Simulation summary

Task: estimate the DFT-r2SCAN result for SnSb in Pmma (1 + 1 superlattice).
Answer: density 7.025 g/cm³, mean distance to the nearest neighbour 3.082 Å, mean distance from Sn to its 6 nearest neighbours 3.129 Å and mean distance from Sb to its 6 nearest neighbours 3.123 Å
Experiment gives SnSb (phase not stated) a density of 6.94 g/cm³.

Task: estimate the DFT-HSE06 result for ZnGa2Se2S2 in P-42m (2 + 2 superlattice).
Answer: density 4.495 g/cm³, mean distance to the nearest neighbour 2.362 Å, lattice constant a 5.337 Å, lattice constant c 11.07 Å, mean distance from Se to its 3 nearest neighbours 2.426 Å and mean distance from S to its 3 nearest neighbours 2.329 Å

Q: What does DFT-r2SCAN give for PdAg4 in Immm?
A: The density is 10.68 g/cm³, the mean distance to the nearest neighbour is 2.835 Å, the lattice constant a is 2.887 Å, the lattice constant b is 4.035 Å, the lattice constant c is 14.37 Å and the mean distance from Ag to its 12 nearest neighbours is 2.875 Å.

Q: What does DFT-r2SCAN give for WNiRh in C2/m (2 + 2 superlattice)?
A: The density is 14.32 g/cm³, the mean distance to the nearest neighbour is 2.576 Å, the lattice constant a is 13.92 Å, the lattice constant b is 2.696 Å, the lattice constant c is 8.535 Å and the β of the conventional cell is 90.02 °.

Task: estimate the DFT-r2SCAN result for Sc4Ru2LiCu in P4/nmm (2 + 2 superlattice).
Answer: density 5.559 g/cm³, mean distance to the nearest neighbour 2.794 Å, lattice constant a 4.570 Å, lattice constant c 12.95 Å, mean distance from Cu to its 8 nearest neighbours 2.785 Å and mean distance from Li to its 8 nearest neighbours 2.815 Å

Task: estimate the DFT-HSE06 result for orthorhombic ordered SrSe0.25S0.25Te0.5 in Pmm2.
Answer: density 4.463 g/cm³, mean distance to the nearest neighbour 3.128 Å, lattice constant a 4.510 Å, lattice constant b 6.473 Å, lattice constant c 9.134 Å and mean distance from Sr to its 6 nearest neighbours 3.221 Å

Task: estimate the DFT-r2SCAN result for hexagonal ordered TiSe0.5S0.5 in P-6m2 (3/3 SL).
Answer: density 5.374 g/cm³, mean distance to the nearest neighbour 2.529 Å, lattice constant a 3.341 Å, lattice constant c 19.83 Å, mean distance from Se to its 6 nearest neighbours 2.584 Å and mean distance from S to its 6 nearest neighbours 2.497 Å

Task: estimate the DFT-PBEsol result for orthorhombic CrFeCoRu in Pmm2 (4/4 SL) (remark: doubtful).
Answer: density 9.865 g/cm³, mean distance to the nearest neighbour 2.502 Å, lattice constant a 3.577 Å, lattice constant b 3.580 Å, lattice constant c 14.08 Å and mean distance from Fe to its 12 nearest neighbours 2.522 Å

Task: estimate the DFT-r2SCAN result for monoclinic ordered KAu2As0.5P0.5 in C2 (3/3 SL).
Answer: density 6.448 g/cm³, mean distance to the nearest neighbour 2.663 Å, lattice constant a 8.032 Å, lattice constant b 15.15 Å, lattice constant c 12.97 Å and β of the conventional cell 108.0 °

Q: What does DFT-r2SCAN give for orthorhombic LaCoInGaBi in Pmmm (1/1 SL)?
A: The density is 8.162 g/cm³, the mean distance to the nearest neighbour is 2.636 Å, the lattice constant a is 4.644 Å, the lattice constant b is 5.086 Å, the lattice constant c is 5.094 Å and the mean distance from In to its 2 nearest neighbours is 2.543 Å.

Task: estimate the DFT-PBEsol result for Fe3Co3Pt2 in P21/m (2 + 2 superlattice).
Answer: density 12.70 g/cm³, mean distance to the nearest neighbour 2.519 Å, lattice constant a 4.475 Å, lattice constant b 5.140 Å, lattice constant c 8.351 Å and β of the conventional cell 90.43 °

Task: estimate the DFT-HSE06 result for tetragonal MgP2 in I4122.
Answer: density 2.232 g/cm³, mean distance to the nearest neighbour 2.331 Å, lattice constant a 7.666 Å, lattice constant c 4.368 Å and mean distance from P to its 4 nearest neighbours 2.394 Å